- HCl adsorbed on bare IrO2(110), coverage 0.83 per nm², reacted: split into Cl (on Ir) and H (on O), 1 Cl-H bond opened: r²SCAN+rVV10 (remark: the thin slab distorts) total Bader charge of the atoms originally in the adsorbate 0.15 e, adsorbate-induced work function change 0.11 eV
- GaEt3 adsorbed on fluorinated rutile TiO2(110), with 5.2 terminal F and 5.2 bridging F per nm², coverage 0.87 per nm², reacted: split into GaC4H10 (on F) and C2H5 (on F), 1 Ga-C bond opened: r²SCAN+rVV10 (remark: a self-trapped state could be lower; the gap nearly closes, so it's sensitive to the cell and method; the surface is metastable, as it has a lower form) total Bader charge of the atoms originally in the adsorbate 1.57 e, adsorption-induced vacuum level shift -2.05 eV, adsorbate spin magnetic moment from Hirshfeld partitioning (absolute value) 0.00 μ_B